{"compound": "CoCa8", "space_group": "Fm-3m, cubic", "method": "DFT-HSE06", "Voigt–Reuss–Hill shear modulus [GPa]": 8.56, "Young's modulus (Voigt–Reuss–Hill average) [GPa]": 22.13, "second-order elastic constant C11 [GPa]": 23.99, "second-order elastic constant C12 [GPa]": 14.63, "second-order elastic constant C44 [GPa]": 12.82, "Poisson's ratio from the Hill-averaged bulk and shear moduli": 0.292}
{"compound": "CdZn5Sc2", "space_group": "Amm2, orthorhombic", "method": "MACE-MPA-0 (machine-learned potential)", "Voigt–Reuss–Hill shear modulus [GPa]": 25.42, "Young's modulus (Voigt–Reuss–Hill average) [GPa]": 67.57, "Poisson's ratio from the Hill-averaged bulk and shear moduli": 0.329, "polycrystalline P-wave velocity [km/s]": 3.982, "vt (polycrystal) [km/s]": 2.009, "θD^el [K]": 258.6}
{"compound": "SbI3", "space_group": "P-31m, trigonal", "system": "on the lattice of RuI3", "method": "r2SCAN+rVV10", "Voigt–Reuss–Hill shear modulus [GPa]": 20.68, "Young's modulus (Voigt–Reuss–Hill average) [GPa]": 55.30, "second-order elastic constant C11 [GPa]": 89.27, "second-order elastic constant C12 [GPa]": 37.43, "second-order elastic constant C13 [GPa]": 43.05}
{"compound": "CrCa2N3", "space_group": "P-1, triclinic", "method": "DFT-r2SCAN", "Voigt–Reuss–Hill shear modulus [GPa]": 54.46, "Young's modulus (Voigt–Reuss–Hill average) [GPa]": 140.2, "Poisson's ratio from the Hill-averaged bulk and shear moduli": 0.287, "polycrystalline P-wave velocity [km/s]": 7.162, "vt (polycrystal) [km/s]": 3.915}